MACE-MPA-0+D3(BJ) (machine-learned potential) predicts that ScLiO2 (space group P4_12_12) has a wavenumber of the lowest-lying optical phonon at the Brillouin zone centre (negative if imaginary) of 39.20 cm^-1. DFT-LDA gives Cd2SeTe (space group P3m1) (-0.5% biaxial strain in the (11-20) plane) a wavenumber of the lowest-lying optical phonon at the Brillouin zone centre (negative if imaginary) of 28.06 cm^-1. PBE+D4 predicts that In3CaNaP4 (space group P-43m) (using the NaSrIn3P4 cell parameters) (remark: doubtful) has a wavenumber of the lowest-lying optical phonon at the Brillouin zone centre (negative if imaginary) of 61.86 cm^-1. PET-OMat-S (machine-learned potential) gives TaRuBa2O6 (space group P4/mmm) a wavenumber of the lowest-lying optical phonon at the Brillouin zone centre (negative if imaginary) of 92.41 cm^-1. Stillinger-Weber (force field) gives Hg4Zn2S3Te3 (space group P3m1) a wavenumber of the lowest-lying optical phonon at the Brillouin zone centre (negative if imaginary) of 21.75 cm^-1. MACE-MPA-0 (machine-learned potential) gives Ga2YSc3N6 (space group Cm) a wavenumber of the lowest-lying optical phonon at the Brillouin zone centre (negative if imaginary) of 85.93 cm^-1. r²SCAN predicts that AuCu3-type Sn3Th (space group Pm-3m) (-3% (001) biaxial strain) has a wavenumber of the lowest-lying optical phonon at the Brillouin zone centre (negative if imaginary) of 65.03 cm^-1. r²SCAN gives half-Heusler BiPtY a wavenumber of the lowest-lying optical phonon at the Brillouin zone centre (negative if imaginary) of 111.8 cm^-1.